Simulation summary

## AgSbS in Pnma
r2SCAN+rVV10 results
sulfur 3p occupation number per atom: 4.8
centre of gravity of the occupied S 3p states with respect to the top of the valence band: -3.80 eV